Calculated properties

BaSi2O5 in C2/c, (001) surface, ending in half a plane of Ba over O, from the bulk band edges by HSE06 → CBM depth below vacuum -0.58 eV
NiMo0.875W0.125O4 in P2/c, monoclinic, random-alloy phase by r²SCAN+U → volume 10.6 Å³ per atom
CdZn2S3 in Cc, monoclinic, neutral sulfur vacancy (V_S), site 4a at 0.14 0.09 0.39, S-rich by r2SCAN → unrelaxed formation energy E_f 4.09 eV, Δμ_tot 0.0 Bohr magnetons
alpha-Si3N4, carbon substituting for silicon (C_Si), site 6c at 0.08 0.51 0 by r²SCAN with HSE06 band edges → (0/−) defect level above the top of the valence band 4.39 eV, (0/−) defect level below the bottom of the conduction band 1.75 eV, (−/2−) defect level above the top of the valence band 4.92 eV, (−/2−) defect level below the bottom of the conduction band 1.22 eV
alpha-Mg2P2O7, (010) facet, top layer Mg, then Mg and 2 O, from the bulk band edges by HSE06 → CBM depth below vacuum 0.28 eV
α-quartz SiO2 in P3221, Al on Si's site next to Zr on Si's site by PBE0 (remark: the host may rearrange around Al_Si–Zr_Si(+1)) → complex binding energy (isolated defects minus complex) for Al_Si (q = +1) + Zr_Si (q = 0) -> (Al_Si-Zr_Si) (q = +1) 0.17 eV
ZrO2 in P42/nmc, interstitial F by r²SCAN with HSE06 band edges → (+/−) defect level above the top of the valence band 1.96 eV, (+/−) defect level below the bottom of the conduction band 3.75 eV
scheelite-type ZrGeO4, (001) facet, top layer 2 O, then ZrGe by r2SCAN → offset of occupied surface levels above the VB edge 0.11 eV, half the trace of the surface stress tensor (tensile positive) 3.4 N/m
BaSrPtGa in R3m by r²SCAN+rVV10 → minimum platinum–gallium bond distance d_min 2.56 Å, minimum strontium–gallium bond distance d_min 3.23 Å, minimum barium–platinum bond distance d_min 3.35 Å
Mg3Se2S in Cc, monoclinic, (010) facet, top layer Mg2SeS, then Mg2Se2 by r²SCAN+rVV10 → calculated electronic band gap of the surface 3.48 eV
ordered Mg0.5Zn0.5Se in Pmc21, orthorhombic, (110) facet, top layer MgZnSe2, then MgZnSe2 by r²SCAN+rVV10 → Δz of surface Se (positive away from the slab center) 0.17 Å, Δz of surface Zn (positive away from the slab center) -0.62 Å, Δz of surface Mg (positive away from the slab center) -0.45 Å
Rb2MnCl4 in I4/mmm, (001) surface, ending in Cl over Rb, from the bulk band edges by HSE06 → CBM depth below vacuum 0.75 eV
SrAgZn in Imm2, orthorhombic, (110) facet, top layer Ag, then Zn by r2SCAN → vacuum work function 3.35 eV
ScOCl in Pmmn, Zr on Sc's site by HSE06 → (+/0) defect level above the top of the valence band 4.93 eV, (+/0) defect level below the bottom of the conduction band 1.07 eV, (0/−) defect level above the top of the valence band 5.61 eV, (0/−) defect level below the bottom of the conduction band 0.39 eV
Ag2Ga2TeS3 in C2, monoclinic, silicon substituting for gallium (Si_Ga) by HSE06 → (+/0) defect level above the top of the valence band 1.89 eV, (+/0) defect level below the bottom of the conduction band 0.02 eV
antiperovskite Mg3BiN, nitrogen self-interstitial (N_i) by r²SCAN with HSE06 band edges → number of unpaired electrons (q = 0) 1, number of unpaired electrons (q = -1) 0.00